Calculated properties

## Mo$_3$Cu$_4$Al$_4$ [Cm, #8], neutral Vac$_\text{Al}$ center (site 1 of 4), 33-atom supercell
DFT (r2SCAN) results
average DOS within approximately ±0.4 eV of the Fermi level: 0.526 states/eV per atom